Simulation summary

gaseous Be(OtBu)2 by PBE0-D3(BJ) -> coordination bond length Be-O, central atom to ligand 1.416 Å, q(Be) of the central atom, IAO 1.65 e, atoms-in-molecules (AIM) charge of the central Be atom 1.72 e
NH* → H* + N* on Ru/Si-terminated CsCl-type RuSi(110) by r²SCAN+rVV10//rev-vdW-DF2 (remark: not checked against measurements) -> reaction energy with each species adsorbed separately 0.67 eV
gaseous AlCl3(NHMe2)⁻, doublet, anion of: trichloro(dimethylamine)aluminium by ωB97X-D3(BJ) (remark: the ion is at best metastable) -> most positive spin population of an individual chlorine atom from Hirshfeld analysis 0.13, Hirshfeld spin population on the dimethylamine ligand 0.03
hexagonal Ti<sub>5</sub>Si<sub>3</sub> (P6<sub>3</sub>/mcm), off-center O_Ti, Ti 4d site by RPBE (remark: not checked against measurements) -> E<sub>f</sub> − E<sub>f</sub>,min for O sites, Ti-rich limit bounded by zero native defect formation energy 5.88 eV, E<sub>f</sub> − E<sub>f</sub>,min for O sites, Si-rich limit bounded by zero native defect formation energy 4.45 eV, formation energy relative to the most stable O site, at the midpoint of the chemical potential range 5.17 eV